DFT results

The (01-12) surface of delafossite CuGaO2 (R-3m) (ending in O over CuGa, from the bulk band edges) was studied in DFT-HSE06, where its VBM depth below vacuum equals 5.80 eV.